First-principles data

| Formula | Symmetry | Case | Method | Result | expt. |
|---|---|---|---|---|---|
| K2MgGeO4 | Pca21 | - | r2SCAN+rVV10 | shear modulus of elasticity 29 GPa; modulus of elasticity in tension 75 GPa | - |
| molybdenum boron carbide (Mo₂BC) | Cmcm | - | r2SCAN meta-GGA | net magnetization 0.00 μB/atom | - |
| PtZn₂Si | I-42d | - | r2SCANh | heat of formation 0.05 eV/atom | - |
| thallic fluoride (TlF₃) | R-3c | - | r2SCAN meta-GGA | electron density-of-states effective mass 0.48 m₀; m*_DOS,h 9.87 m₀; minimum interband spacing to the next-higher band over near-edge electron states 4.41 eV; lightest principal electron mass 0.44 m₀; maximum directional electron effective mass 0.51 m₀; absolute CBM offset between spin channels 0.00 eV | - |
| ZnP₂N₄ | I-4 | temperature: 300, mass of: Zn, mass: 24.3 | Boltzmann equation in the hybrid HSE06, with Zn's mass set to 24.3 | off-diagonal share of the phonon thermal conductivity at 300 K in an HSE06 BTE calculation with the mass of one atomic species changed 0.00 %; relative contribution of four-phonon processes to the scattering of heat-carrying modes at 300 K, from the HSE06 Boltzmann transport equation with the atomic mass of one element modified 3.0 %; median mean free path for heat conduction at 300 K from the phonon Boltzmann equation with HSE06 and a modified mass for one element 205.6 nm; a-axis lattice thermal conductivity at 300 K (BTE, HSE06, atomic mass of one element modified) 49.26 W m-1 K-1; lattice thermal conductivity along the b axis at 300 K from the Boltzmann transport equation in HSE06 with the atomic mass of one element changed 49.26 W m-1 K-1; c-axis κ_L at 300 K (HSE06, phonon BTE, one element's mass modified) 71.24 W m-1 K-1 | - |
| MnFeSi₂ | P2₁ | - | r2SCAN meta-GGA | volumetric mass density 6.10 g/cc; E_compound − E_competing phases 35 meV/atom; atomization energy per atom 4.60 eV/atom; total density of states (TDOS) at E_F 0.48 per eV per atom | - |
| carborundum (SiC) | Cmc2₁ | - | r2SCAN meta-GGA | net magnetization 0.00 μB/atom | - |
| magnesium tetraphosphide (MgP₄) | P2₁/c | - | an optimally tuned hybrid (PBE-based) | min. direct gap minus E_g (optimally tuned hybrid DFT) 0.14 eV; tuned short-range exact-exchange mixing parameter 20.9 %; ⟨r²⟩ − ⟨r⟩² of the Wannier function used for tuning 1.89 Å² | - |
| K4OBr2 | I4/mmm | - | r2SCAN+rVV10 | dn_avg/dP 13.26 10⁻³ per GPa; stress-optical constant C_max 5.72 per TPa; maximum acousto-optical figure of merit n⁶p²/(ρv³) for longitudinal sound waves 3.53 10⁻¹⁵ s³/kg; highest value of the Brillouin figure n⁷p²/(ρv) 81.0 10⁻⁹ m² s/kg | - |
| Be₂SnP₂Se | I-4m2 | - | HSE06 with spin-orbit coupling where it matters, over all directions | CBM effective mass 0.42 m₀ | - |
| Cs₃RbHf₂O₆ | Ama2 | temperature: 300 | HSE06 hybrid DFT | largest eigenvalue of the κ_l tensor at 300 K (HSE06 + BTE) 1.51 W m-1 K-1; isotropic average of κ_l at 300 K in the absence of isotopic disorder (HSE06 Boltzmann transport calculation) 0.89 W m-1 K-1; 4-phonon scattering normalised by total scattering for heat-transporting modes at 300 K (phonon Boltzmann equation, HSE06 hybrid DFT) 25.0 %; mean free path above which phonons carry half of the heat at 300 K (Boltzmann transport, HSE06) 1.9 nm; HSE06 lattice thermal conductivity in the a direction at 300 K from the phonon BTE 1.51 W m-1 K-1; lattice thermal conductivity κ_b at 300 K from HSE06 BTE calculations 0.50 W m-1 K-1 | - |
| K4Li2WNiAs4 | I222 | - | r2SCAN+rVV10 | K_0 34 GPa | - |
| LaSc₂AlTe₆ | Cmc2₁ | - | HSE06 hybrid DFT | average volume per atom 33.6 A^3/atom | - |
| MgSi₁₀C₁₀ | P3m1 | - | DFT (PBEsol) | volumetric mass density 3.19 g/cc; E_compound − E_competing phases 25 meV/atom | - |
| Al₁₆Sb₁₅Te | I-43m | - | r2SCAN meta-GGA | computed bandgap 0.00 eV | - |
| 4H-gallium mononitride | - | - | r2SCAN meta-GGA | lattice thermal conductivity κ_a at 300 K from r2SCAN BTE calculations 184.27 W m-1 K-1; phonon thermal conductivity along b at 300 K from r²SCAN Boltzmann transport calculations 184.27 W m-1 K-1; κ_L,c(300 K) from DFT (r2SCAN) + phonon BTE 162.59 W m-1 K-1; Λ_50 at 300 K (phonon BTE, r2SCAN) 282.4 nm; direction-averaged phonon thermal conductivity of the isotopically pure crystal at 300 K from the Boltzmann transport equation with r2SCAN 244.30 W m-1 K-1; proportion of heat-carrying phonon scattering due to four-phonon interactions in an r2SCAN BTE calculation at 300 K 5.4 % | GaN (wurtzite, P63mc): thermal conductivity 215 W/(m K) (in the basal plane, low defect density, natural isotopes), thermal conductivity 225 W/(m K) (along c, low defect density, natural isotopes) |